First-principles data

With DFT-PBEsol, we obtain for a neutral Ag-on-Ba antisite defect (Ag_Ba) in Ag2BaGeS4 in I222 (32-atom cell, from the pure elements) a defect formation enthalpy ΔH_f of 5.3 eV.

With OFR2, we obtain for MgPt9Al2 in P4/mmm an electronic density of states near the Fermi level (within about 0.4 eV) of 0.653 states/eV per atom.